hydroxylated α-cristobalite SiO2(101) with 4.9 single silanols per nm², reaction O-SiMe3* + H → O-SiMe2(CH2)* + H2 (hydrogen abstraction by a radical; following O-H* + SiMe3(NMe2) → O-SiMe3* + HNMe2; the grafted Si is bonded to one O of the surface), 1.63 nm² surface cell
functional: RPBE//r2SCAN+rVV10
remark: not checked against measurements
E_ads before reaction (negative = bound): 0.05 eV
reaction energy after desorption of the gaseous product, relative to the separated reactants: -0.18 eV
reaction energy to the adsorbed product state, referenced to the separated reactants, before desorption: -0.18 eV
desorption energy of the gaseous product: 0.00 eV

Si(100)(2×1)-H, one H atop each dimer atom, etch step (*Si)2(*SiH)SiH + HBr(g) → (*Si)(*SiH)SiHBr + *SiH (HBr breaking the Si-Si back bond), 1.18 nm² surface cell
functional: rev-vdW-DF2//r2SCAN+rVV10
remark: not checked against measurements
E_ads before reaction (negative = bound): -0.17 eV
reaction energy referenced to the separated reactants: -0.23 eV

(100)-(2×1) Si0.5Ge0.5 with one Cl on each dimer atom, etch step (*Ge)(*Si)SiCl2 + HCl(g) → (*Si)SiCl3 + *GeH (HCl breaking the Si-Ge back bond; once the site has reacted with 1 Cl2), 1.22 nm² surface cell
functional: HSE06-D3(BJ)//r2SCAN+rVV10
remark: not checked against measurements; includes the strain of a crowded layer; one random arrangement of the alloy
E_ads before reaction (negative = bound): -0.19 eV
reaction energy from the separated reactants to the product, at the best site found: -0.61 eV